{"compound": "CoNi2Be3", "space_group": "P-3m1, #164", "method": "r2SCAN", "magnetic moment [μB per atom]": 0.0}
{"compound": "TlSr4Hf12TaO32", "space_group": "P1, #1", "method": "HSE06", "magnetic moment [μB per atom]": 0.0}